Computed values

gas-phase reaction [Ir(CO)4]2 → 2 Ir(CO)4 by ωB97M(2)//PBE0-D3(BJ) (remark: not checked against measurements; the dimer is a loose pair) => ΔH_298K of dissociation 221.5 kJ mol⁻¹
hydroxylated α-Al2O3(0001), with 15.3 bridging OH per nm², reaction O-AlMe2* + H2O2 → O-AlMe(OMe)* + H2O (oxidant's insertion; following O-H* + AlMe3 → O-AlMe2* + CH4; the grafted Al is bonded to one O and one OH of the surface), 1.37 nm² cell by r2SCAN+rVV10 (remark: not checked against measurements) => precursor-state adsorption energy before reaction (negative = bound) -0.85 eV, energy of the separated products relative to the separated reactants -4.04 eV, E_rxn at the most stable site found (separated products vs. separated reactants) -4.19 eV, E_rxn with the gaseous product still adsorbed, relative to the separated reactants -4.79 eV, E_des (product) 0.76 eV
reaction Nb(CH3)3Cl2(g) + 3/2 Si2H6(g) → NbSi2(s) + SiCl2(g) + 3 H2(g) + 3 CH4(g) by rev-vdW-DF2 (remark: this method missed its lab check, putting depositions too far uphill) => reaction energy (electronic) -3.66 eV, Gibbs free energy of reaction at 200 °C and 1 bar partial pressure of each gas -5.79 eV, Gibbs free energy of reaction at 300 °C and 1 bar partial pressure of each gas -6.24 eV, Gibbs free energy of reaction at 400 °C and 1 bar partial pressure of each gas -6.68 eV
gas-phase reaction GaEt3 + NH3 → GaEt2(NH2) + C2H6 by transition-state theory on ωB97M(2)//PBE0-D3(BJ) (remark: not checked against measurements; the barrier from the reactants' complex may be much higher) => log10 of the reaction frequency per molecule (s⁻¹) in 100 Pa of co-reactant at 200 °C -5.4, log10 of the reaction frequency per molecule (s⁻¹) in 100 Pa of co-reactant at 300 °C -4.0, log10 of the reaction frequency per molecule (s⁻¹) in 100 Pa of co-reactant at 400 °C -2.9
thermal ALD of NiAl on Al/Ni-terminated NiAl(110) from Ni(EtCp)2, then AlH(CH3)2, doses: 10 Pa for 2 s then 100 Pa for 10 s, with 5 s purges by a mean-field microkinetic model on RPBE//rev-vdW-DF2 (worse than guessing on published processes) (remark: this model missed its lab check; growth from the precursor alone may be false; the model has no sink for the precursor's carbon, so any that stays limits growth; saturation is unsure, as dense layers rebuild the surface; the cycles deposit an excess of the co-reactant's metal, with solid C favoured; the co-reactant alone keeps depositing its own metal) => net Al growth per cycle at 400 °C 5.1 atoms/nm², net Ni growth per cycle at 400 °C 0.00 atoms/nm²
HfO2/SiO2 on Si0.75Ge0.25(001) strained to Si, mean line of the regular Si atoms inside the amorphous SiO2 on the channel's lower face in a stack by HSE06 ΔSCF (remark: one small model of the interface; the alloy is an ordered stand-in; includes this model's interface dipole) => Si 2p core-level binding energy with respect to the valence band maximum of Si0.75Ge0.25, calibrated against one experimental line 103.34 eV
Al(C2H5)2 adsorbed on Al-terminated θ-CuAl2(001) by rev-vdW-DF2 => closest Al(ads)–Cu(surf) contact 2.51 angstrom, shortest adsorbate-surface Al-Al bond length 2.64 angstrom, closest C(ads)–Al(surf) contact 2.29 angstrom, max. Al-C bond length (adsorbate) 2.15 angstrom, intra-adsorbate C–C bond length 1.53 angstrom
amorphous In-Ga-Zn oxide (In:Ga:Zn = 2:1:2), In atom (bonded to 6 O; 3.55 Å from the defect) at an O vacancy holding two H (charge 0; as two H on metals; the missing O was bonded to 3 In and 1 Ga; nearest metals Ga at 1.9 Å, In at 2.3 Å, In at 2.6 Å, In at 2.6 Å and Ga at 3.3 Å) by DFT (r2SCAN) (remark: such values missed their lab check, which had only other elements; a learned potential made the glass) => ¹¹⁵In NQCC (C_Q) -84 MHz, asymmetry parameter η of the electric field gradient tensor 0.62
gas-phase dissociative electron attachment e⁻ + Mn(MeCp)(CO)3 → Mn(MeCp)(CO)2⁻ + CO by PBE0-D3(BJ)//ωB97X-D3(BJ) (remark: not checked against measurements; the double hybrid and the other functionals disagree) => thermodynamic threshold energy at 0 K 0.76 eV
zinc-blende GaSb in F-43m, substitutional Al impurity at the Ga site, neutral, 1e20 defects/cm³ by HSE06 (partly with r2SCAN force constants) + T-matrix and Boltzmann transport (remark: the same calculation in r2SCAN missed its lab check) => average phonon-defect relaxation rate 1/τ at 0.5 THz, force-constant change only 0.00070 ns⁻¹, average phonon-defect relaxation rate 1/τ at 1 THz, force-constant change only 0.018 ns⁻¹, average phonon-defect relaxation rate 1/τ at 1.5 THz, force-constant change only 0.40 ns⁻¹, average phonon-defect relaxation rate 1/τ at 2 THz, force-constant change only 1.3 ns⁻¹, average phonon-defect relaxation rate 1/τ at 3 THz, force-constant change only 0.12 ns⁻¹
bare C54-TiSi2(001), Zr atom (bonded to 4 Cl, and to 2 Si and 2 Ti of the surface) of intact adsorbed ZrCl4, coverage 0.64 per nm² by r2SCAN ΔSCF on r2SCAN+rVV10 geometries (remark: not checked against measurements; the thin slab distorts; the surface is metastable, as it has a lower form; partly dissociated, with a bond stretched by over 18%; less sure for a transition metal in a compound) => ΔBE(Zr 3d5/2) vs. Zr bonded to 4 Cl in gas-phase ZrCl4, after adding the work function Φ of the adsorbate-free surface -5.86 eV, initial-state component of the Zr 3d5/2 XPS chemical shift with respect to Zr coordinated by 4 Cl in gaseous ZrCl4, after addition of the adsorbate-free substrate's work function -2.53 eV, screening contribution ΔE_scr to the Zr 3d5/2 XPS shift from Zr with 4 Cl nearest neighbours in ZrCl4 vapour, after adding the surface's pre-adsorption work function -3.33 eV
Nb-for-Ti substitution at the (100) 180° domain wall of tetragonal BaTiO3, with a and b clamped to SrTiO3, charge +1, defect at (0.5, 0.5, 0.5) of the non-polar parent's cell, one defect per 65 Å² of wall, wall moving held flat by LDA on r2SCAN+rVV10 geometries (remark: not checked against measurements; uncorrected for its images' field, which can attract the wall; may not be converged with the cell's length) => domain-wall step barrier through the defect, easier direction 0.260 eV, domain-wall step barrier through the defect, harder direction 0.260 eV, highest overall energy barrier for domain-wall motion past the defect in the easier direction 0.353 eV, Ea for domain-wall motion past the defect (overall, hard direction) 0.354 eV
free-standing (001) slab of polar orthorhombic (Pca21) ZrO2 with 6 cation layers, polar axis c, with 1 × (O replaced by N on the positive face and O replaced by F on the negative face) per 27 Å² cell by r2SCAN+rVV10 (remark: not checked against measurements; the k-mesh can miss a band edge) => electron affinity χ of the positively poled surface, referenced to the bulk conduction band minimum 3.74 eV, bulk-referenced electron affinity (negative polarization face) 3.23 eV
gas-phase dissociation Mo(CO)5(PMe3)⁺ → Mo(CO)5 + PMe3⁺ by ωB97M-V//ωB97X-D3(BJ) (remark: not checked against measurements; far from the other functionals) => dissociation energy D_0 2.60 eV
tetragonal HfH2, r2SCAN structure by HSE06 + Boltzmann transport with a constant mean free path (remark: not checked against measurements) => orbital contribution to the transverse MR ratio (3-axis avg., B·λ = 100 T·nm) 1.5 %, orbital contribution to the transverse MR ratio (3-axis avg., B·λ = 1000 T·nm) 70 %, ordinary (orbital) longitudinal magnetoresistance averaged over three axes at a field–mean-free-path product of 100 T nm 0.75 %, ordinary (orbital) longitudinal magnetoresistance averaged over three axes at a field–mean-free-path product of 1000 T nm 23 %
ferroelectric LiNbO3, substitutional Sb impurity at the Nb site, in the growth that favours it most, with chemical potentials relative to the elements of -0.16 eV for Sb and -4.88 eV for Nb by r2SCAN with HSE06 band edges + a polaron self-interaction correction (remark: not checked against measurements) => formation energy at the VBM for charge state +1 -0.79 eV
N–Pd pair (neutral atoms, isolated), lowest electronic state found, classical scattering by the repulsive part of the potential, by centre-of-mass energy by scalar-relativistic PBE0 (remark: not checked against measurements) => MTCS at 100 eV 2.45 Å², MTCS at 300 eV 1.51 Å², MTCS at 1000 eV 0.771 Å², MTCS at 3000 eV 0.345 Å²
Si-I, Ni substitutional, charge -1, spin 1/2, about Cs symmetry, nucleus: Ni with 4 Si at 2.23 to 2.27 Å, part of the defect and with the most spin by hybrid DFT (HSE06) (remark: not the lowest state that a search found; the ground state is unsure) => Voronoi spin population of the atom 0.581 electrons, s contribution to the site's PAW-sphere spin magnetisation 0.002 electrons, p contribution to the site's PAW-sphere spin magnetisation 0.028 electrons, Nd↑ − Nd↓ in the atom's PAW sphere 0.467 electrons
reaction Ti(HN(CH3)2)(N(CH3)2)2Cp(NH)* → Ti(N(CH3)2)2Cp(NH)* + HN(CH3)2* on N/Ti-terminated TiN(100) by r2SCAN+rVV10//rev-vdW-DF2 (remark: this method puts whole depositions too far uphill) => ΔE of reaction with adsorbates at infinite separation -0.57 eV
the gas-phase reaction Nb2Cl10 → 2 NbCl5 by r2SCAN-D4//PBE0-D3(BJ) (remark: not checked against measurements) => dissociation enthalpy (T = 298 K) 43.2 kJ mol⁻¹
the reaction SiH2OC(CH3)(CHC(CH3)(O))* → SiHOC(CH3)(CHC(CH3)(O))* + H* on Co/Si-terminated CoSi2(110) by harmonic transition-state theory on RPBE//rev-vdW-DF2 => log10 of the rate constant of the forward reaction in s⁻¹ at 200 °C 11.7, log10 of the rate constant of the forward reaction in s⁻¹ at 300 °C 12.0, log10 of the rate constant of the forward reaction in s⁻¹ at 400 °C 12.3, common logarithm of the rate constant of the back reaction in s⁻¹ per site, at 300 °C and unit coverages 13.1
pristine aluminum (111) substrate, surface Al atom (bonded to 9 Al, and to Cl of the adsorbate; 0.3 Å above the adsorbate-free surface's top heavy atom) beside intact adsorbed AlMe2Cl, coverage 0.91 per nm² by PBEsol ΔSCF on r2SCAN+rVV10 geometries (remark: its lab check passed, but had no case like this) => BE(Al 2p3/2) relative to the Fermi edge with single-line experimental calibration 73.13 eV, XPS chemical shift of Al 2p3/2 from the substrate component 0.48 eV
amorphous indium gallium zinc oxide with an atomic ratio of In:Ga:Zn = 1:4:1, In atom (neighbours O at 2.13, 2.17, 2.20, 2.23, 2.29 and 2.44 Å; nearest metal Ga at 3.29 Å; 5.29 Å from the defect) at an O vacancy (charge +1; the missing O was bonded to 3 Ga; nearest metals Ga at 1.7 Å, Ga at 2.1 Å, Ga at 2.4 Å, Ga at 3.4 Å and In at 3.6 Å) by DFT (r2SCAN) (remark: a learned potential made the glass; this form is never the stable one in HSE06) => atomic s spin population ρs in the PAW sphere 0.002 electrons, p spin population ρp inside the atom's PAW sphere 0.001 electrons, atomic d spin population ρd within the PAW radius 0.001 electrons
InP:S (F-43m, N_S = 7.3×10²⁰ cm⁻³, 3.7% of P sites), periodic array of neutral dopants, at the undoped r2SCAN+rVV10 lattice, no spin-orbit coupling by LAK on r2SCAN geometries (remark: the same calculation in HSE06 missed its lab check; the sampled k-points may miss some valleys) => shift of the absorption edge to higher energy in the dopant-free host with the same number of extra electrons in jellium 0.917 eV, electron optical mass in the jellium-doped pure host at equal carrier density 0.302 m0, Drude plasma frequency of the pristine host with the same electron concentration and a uniform compensating background 1.82 eV
HCN* on Cu(111) by optB88-vdW//rev-vdW-DF2 (remark: the same calculation in rev-vdW-DF2 missed its lab check on binding energies) => Gibbs adsorption energy within the harmonic approximation at 200 °C and 10 Pa 0.69 eV, Gibbs adsorption energy within the harmonic approximation at 300 °C and 10 Pa 0.89 eV, Gibbs adsorption energy within the harmonic approximation at 400 °C and 10 Pa 1.10 eV
polar orthorhombic (Pca21) ZrO2 with Al on 3.12% of the cation sites, Ga on 3.12% of the cation sites and compensating vacancies on 1.56% of the O sites, stress-free, one quasi-random Zr30AlGaO63 cell by DFT (r2SCAN) (remark: not checked against measurements) => a-axis length 5.279 angstrom, lattice parameter b 5.058 angstrom, cell parameter c 5.087 angstrom
Al5Mo in R-3c, Mo on Al's site, site of multiplicity 12 and symmetry 3. by DFT (r2SCAN) => defect relaxation volume (192-site supercell) 0.8 Å^3
a-InZnO (In:Zn = 1:2), O atom (bonded to 2 In and 2 Zn at 1.97 to 2.20 Å) (the lower in coupling of 2 such), defect-free, quenched sample 1 by LAK on r2SCAN geometries (remark: such values missed their lab check; a learned potential made the glass) => oxygen-17 quadrupolar coupling C_Q 1.12 MHz
polar orthorhombic (Pca21) HfO2 with Si on 6.25% of the cation sites, (001) film at 0% biaxial strain, one quasi-random Hf30Si2O64 cell, uniform polarization reversal with oxygen crossing the cation planes, through Pbcm by r2SCAN+rVV10 (remark: this method missed its lab check; real films switch at far lower fields) => intrinsic switching field from the maximum slope of the energy path, forward 20.1 MV/cm, homogeneous-switching coercive field from the path's steepest slope, backward 20.2 MV/cm
gaseous CuCp, name: (cyclopentadienyl)copper by ωB97M-V without VV10//ωB97X-D3(BJ) => net dipole moment 2.46 D
reaction ScCp2* + AlH(CH3)2Cl* → Sc(CH3)Cp2* + AlH(CH3)Cl* on Al/Sc-terminated Al3Sc(111) by RPBE//rev-vdW-DF2 (remark: only an estimate, as no saddle converged) => transition-state energy relative to the separately adsorbed reactants 1.01 eV
the gas-phase reaction MoO2I → MoOI + O by r2SCAN+rVV10//PBE0-D3(BJ) (remark: not checked against measurements) => enthalpy change for the reaction at 298 K 634.8 kJ mol⁻¹